Simulation summary

Q: What does PET-MAD-S 1.6 (machine-learned potential) give for Hf<sub>3</sub>Zr<sub>2</sub>S<sub>8</sub>Te<sub>2</sub> [Cm] (remark: doubtful: it includes the strain energy of another functional's geometry)?
A: The formation energy is -1.67 eV per atom.

Q: What does r2SCAN give for Pd<sub>2</sub>AgSn<sub>2</sub>(10-10) surface [P-3m1] (7.8 Å thick layer)?
A: The mean distance to the nearest neighbour is 2.672 Å, the distance between the film's outermost nuclei is 6.338 Å and the shortest distance between two atoms is 2.593 Å.

Task: estimate the HSE06 result for Pd<sub>2</sub>P(010) surface [Cmc2<sub>1</sub>] (8.3 Å thick layer).
Answer: calculated band gap 0.00 eV

Q: What does HSE06 give for the (11-20) surface of PdPtGe [P3m1] (4.1 Å film) (remark: doubtful: it includes the strain energy of another functional's geometry)?
A: The surface energy is 1.37 J/m².

Q: What does HSE06 give for Cu<sub>3</sub>Sn(111) surface [Pm-3m] (8.8 Å thick layer)?
A: The density of states within about 0.2 eV of the Fermi level is 0.310 states/eV per atom.

Q: What does WC give for the (110) surface of TiMo2Al [F-43m] (11.0 Å film)?
A: The density of states within about 0.2 eV of the Fermi level is 0.756 states/eV per atom.

Q: What does LDA give for In<sub>2</sub>Ga<sub>4</sub>PSb<sub>5</sub> [P3m1]?
A: The calculated gap between filled and empty levels is 0.000 eV.

Task: estimate the HSE06 result for V3Rh2Pt [P4/mmm] (remark: doubtful: it includes the strain energy of another functional's geometry).
Answer: formation energy -0.53 eV per atom

Task: estimate the HSE06 result for Y<sub>3</sub>Co<sub>2</sub>Sn<sub>3</sub> [C2/m] (remark: doubtful: it includes the strain energy of another functional's geometry).
Answer: formation energy -0.42 eV per atom

Q: What does HISS give for Rh<sub>Ta</sub> in wolframite-type gallium tantalate (1 of 4 replaced)?
A: The calculated gap between filled and empty levels is 2.204 eV, the net spin moment of the cell is 2 μB and the largest spin moment on one atom is 0.744 μB.

Task: estimate the r2SCAN+rVV10 result for As<sub>Al</sub> (3-fold site) in D011 nickel trialuminide (1 of 24 replaced).
Answer: density of states within about 0.4 eV of the Fermi level 0.265 states/eV per atom

Q: What does HSE06 give for HfPdZn2 [F-43m]?
A: The density of states within about 0.4 eV of the Fermi level is 0.311 states/eV per atom.

Task: estimate the B1WC result for Ag<sub>Cd</sub> in chalcopyrite cadmium tin arsenide (1 of 8 replaced) (remark: doubtful).
Answer: net spin moment of the cell 1.001 μB

Task: estimate the r2SCAN result for the (0001) surface of Au2CuZn4 [R-3m] (6.8 Å film) (remark: doubtful).
Answer: density of states within about 0.2 eV of the Fermi level 0.266 states/eV per atom

Q: What does WC give for Ta4Nb4AsP7 [Cm]?
A: The density of states within about 0.4 eV of the Fermi level is 0.226 states/eV per atom.

Task: estimate the HSE06 result for the (10-10) surface of Sc6RuGa2 [P-62m] (13.2 Å film) (remark: doubtful: it includes the strain energy of another functional's geometry).
Answer: surface energy 1.37 J/m²

Q: What does HSE12s give for V<sub>5</sub>Si(010) surface [Cmmm] (6.1 Å thick layer)?
A: The density of states within about 0.2 eV of the Fermi level is 0.961 states/eV per atom.

Task: estimate the optB88-vdW result for the (100) surface of YPt5Al2 [I4/mmm] (6.1 Å film) (remark: doubtful: it includes the strain energy of another functional's geometry).
Answer: surface energy 1.84 J/m²

Q: What does PBEsol give for SrPd<sub>4</sub>In<sub>6</sub> [I-42m]?
A: The volume is 22.0 Å³ per atom.

Task: estimate the MS0 result for Cs<sub>2</sub>Zn<sub>2</sub>STe<sub>2</sub>(110) surface [C2/m] (12.4 Å thick layer) (remark: doubtful: it includes the strain energy of another functional's geometry).
Answer: surface energy 0.17 J/m²

Q: What does HSE06 give for Mn<sub>3</sub>Ga<sub>2</sub>Al<sub>2</sub>(100) surface [C2/m] (4.0 Å thick layer)?
A: The calculated band gap is 0.00 eV.

Task: estimate the MACE-MPA-0 (machine-learned potential) result for Ni<sub>4</sub>Al [Imma].
Answer: formation energy -0.27 eV per atom

Task: estimate the LDA result for LaNiAgSi<sub>2</sub> [P4/nmm] (remark: doubtful: it includes the strain energy of another functional's geometry).
Answer: formation energy -0.70 eV per atom

Q: What does r2SCAN+rVV10 give for Y<sub>4</sub>PdNi(001) surface [C2/c] (5.1 Å thick layer)?
A: The work function is 2.92 eV.

Task: estimate the MACE-MPA-0 (machine-learned potential) result for In5Cl3I2 [C2/m].
Answer: formation energy -0.78 eV per atom

Q: What does PET-MAD-S 1.6 (machine-learned potential) give for Rb2TeBr2Cl2I2 [C2/m]?
A: The volume is 37.3 Å³ per atom.

Q: What does B3PW91 give for ZnAlGaSe<sub>4</sub> [Imma]?
A: The energy of mixing from ZnGa2Se4 and ZnAl2Se4 in the Fd-3m structure is 1.183 meV/atom.

Q: What does LDA give for Li substituting for Ni in Pt3NiCuAl3 [R3] (1 in 4)?
A: The density of states within about 0.4 eV of the Fermi level is 0.412 states/eV per atom.

Task: estimate the PBEsol result for Cd<sub>Ag</sub> in Ag<sub>2</sub>Zn<sub>7</sub> [P-31m] (1 of 6 replaced).
Answer: density of states within about 0.4 eV of the Fermi level 0.314 states/eV per atom

Task: estimate the HSE06 result for Ta<sub>4</sub>B<sub>7</sub>P [Cmmm] (close dopant pair).
Answer: density of states within about 0.4 eV of the Fermi level 0.308 states/eV per atom

Task: estimate the r2SCAN result for MnFeS<sub>3</sub>(110) surface [P2<sub>1</sub>/m] (11.2 Å thick layer).
Answer: density of states within about 0.2 eV of the Fermi level 0.249 states/eV per atom, spin polarisation near the Fermi level 81.57 % and largest spin moment on one atom 3.950 μB

Task: estimate the HSE06 result for Mg<sub>3</sub>CuAl<sub>3</sub>Ge<sub>2</sub> [P-62m].
Answer: density of states within about 0.4 eV of the Fermi level 0.232 states/eV per atom